Simulation summary

Formula, Symmetry, Case, Theory, Calculated VBM–CBM gap [eV]
HgPb2, I4/mcm, on the lattice of RhPb2, GGA-PBE, 0.00